First-principles data

- cubic CsPbBr3 in Pm-3m, +1.8% shear strain between [001] and [110]: DFT-PBEsol (remark: without LO-TO splitting) top zone-centre optical mode 93 cm⁻¹
- D023 HfAl3, (110) biaxial strain, ε = +2%: DFT (r2SCAN) (110) out-of-plane strain -0.629 %